First-principles data

- rutile tin dioxide, Zn–vacancy defect pair (Zn_{Sn}–Va_{O}), charge +1, spin 1/2, about Cs symmetry, nucleus: Sn with 6 O at 2.02 to 2.15 Å, 2.15 Å from the atom with the most spin: PBEsol on HSE06 geometries (remark: the isotropic part lacks core polarization) isotropic ¹¹⁹Sn hyperfine coupling a 167 MHz, axial ¹¹⁹Sn hyperfine coupling b (A∥ = a + 2b) 3.70 MHz